Compound	Symmetry	Theory	Remark	CBM effective mass [m0]
cubic HfLiPbRh	F-43m	MS2	-	2.19
orthorhombic SSeSr	Cmcm	vdW-DF3-opt1	-	0.41
tetragonal Pb3Te5Zn2	I-4m2	r²SCAN+rVV10	-	1.13
monoclinic Ca2O6SrW	C2/m	HSE06 hybrid DFT	-	1.06
Sn2TeS6	P-31m	rVV10	-	0.51
rhombohedral ordered Sn0.5Ge2Si0.5N4	R3m	r2SCAN meta-GGA	-	0.40
hexagonal Ba3O18Pb3Sr2Ta4	P-6	r²SCAN+rVV10	-	1.08
cubic AuCa2P	Fm-3m	r2SCAN meta-GGA	-	0.17
AlInSi2O7	C2	DFT (PBEsol)	-	0.42
rhombohedral Cd6HgTe7	R3m	vdW-DF-cx	-	0.04
monoclinic ordered Mg0.5Zn1.5SiO4	Cm	r2SCAN meta-GGA	-	0.33
trigonal Hg2Mg3Se6Zn	P3m1	r2SCAN meta-GGA	-	0.10
monoclinic ordered Mg0.5Cd0.25Zn0.25Se0.5S0.5	C2	r²SCAN+D3(BJ)	-	0.20
tetragonal KNaTe2Zn	I-4m2	DFT (PBEsol)	-	0.14
monoclinic BiO5V	C2/c	DFT (PBEsol)	doubtful: two programs disagree under PBEsol	1.38
ScGaAl2N4	P2/m	TASK	-	0.50